Calculations on Mo substituting for Ta in GdTaO4 [P2/c] (12.5% Mo) with PBEsol yield a cell length a of 5.146 Å, a length of lattice vector b of 5.473 Å, a c of 5.326 Å, a doped-site bond distance d_avg, averaged over the 6 nearest neighbours of 2.006 Å and a ΔV_atom/V_atom of -0.168 %.